Calculated properties

formula & space group & method & optical absorption per unit volume of a small spherical particle in water between 400 and 700 nm [μm²/μm³] & optical absorption per unit volume of a small spherical particle in water between 700 and 1350 nm [μm²/μm³] \\
\hline
Zn₂Au₃Ba₃ & Cmcm & DFT-r2SCAN & 37 & 6.4 \\